Calculated properties

Compound; Symmetry; Theory; Energy above hull [meV/atom]; Cohesive energy [eV/atom]; Density [g/cm³]
orthorhombic CuMnCrO4; Imma; DFT (r2SCAN); 0.0; 5.01; 5.51